Calculated properties

DFT-LDA predicts that AuCd3 (Pm-3m, No. 221) has a N(E) within ~0.2 eV of EF of 0.293 states/eV per atom. GGA-PBEsol gives Na2O4PbSn (P-6m2, No. 187) a N(E) within ~0.2 eV of EF of 0.089 states/eV per atom. PW91 gives niobium mononitride (P6_3/mmc, No. 194) (lattice fixed to that of ZrN) a N(E) within ~0.2 eV of EF of 0.339 states/eV per atom. rev-vdW-DF2 gives AlBe (P-6m2, No. 187) (16 GPa) a N(E) within ~0.2 eV of EF of 0.382 states/eV per atom and an average vF of 11.35 10⁵ m/s. r²SCAN predicts that Br2MnN2V (P-6m2, No. 187) has a N(E) within ~0.2 eV of EF of 0.354 states/eV per atom, a DOS spin polarization near EF of 72.21 % and a maximum local spin moment of 4.379 Bohr magnetons. r²SCAN predicts that Ti2PtPdSi4 (Pm) (+2% uniaxial strain along [010], other dimensions held) has a N(E) within ~0.2 eV of EF of 0.387 states/eV per atom, a strain energy per atom of 3.407 meV atom⁻¹ and a uniaxial tensile stress (negative in compression) of 3.857 GPa. SCAN predicts that RbNb2O5 (Cmmm) has a N(E) within ~0.2 eV of EF of 0.213 states/eV per atom. revPBE predicts that cubic zirconium monocarbide has a N(E) within ~0.2 eV of EF of 0.154 states/eV per atom and an average vF of 5.633 10⁵ m/s. GGA-PBEsol gives NbO4Ti (I-4m2, No. 119) a N(E) within ~0.2 eV of EF of 0.612 states/eV per atom, a DOS spin polarization near EF of 67.88 % and a maximum local spin moment of 0.344 Bohr magnetons. GGA-PBEsol predicts that B2 MgY has a N(E) within ~0.2 eV of EF of 1.248 states/eV per atom and an average vF of 2.874 10⁵ m/s. rev-vdW-DF2 gives AuFeOS (R3m, No. 160) ((0001)-plane biaxial strain: +2.4%) (remark: doubtful: the average over energy may be far from the value at the Fermi level itself, and can even change the other way) a N(E) within ~0.2 eV of EF of 0.458 states/eV per atom, an average vF of 2.692 10⁵ m/s and a DOS spin polarization near EF of -32.26 %. DFT-LDA predicts that Sn4C3Ge (P3m1) (+1.5% biaxial strain in the (11-20) plane, other dimensions held) has a N(E) within ~0.2 eV of EF of 0.173 states/eV per atom, a strain energy per atom of 6.371 meV atom⁻¹ and an average in-plane stress (tensile positive) of 3.598 GPa.